Computed values

At the PET-OMAD-S (machine-learned potential) level, In2GaBSb3P (Pmm2) shows a longitudinal sound velocity v<sub>l</sub> (polycrystalline) of 4.067 km/s, a transverse wave speed c<sub>T</sub> in a polycrystalline solid of 2.149 km/s and a Debye temperature derived from elastic moduli of 241.4 K.
According to r2SCAN+SOC, InTlBi<sub>2</sub> (No. 122) has a V/N of 40.5 Å³/atom.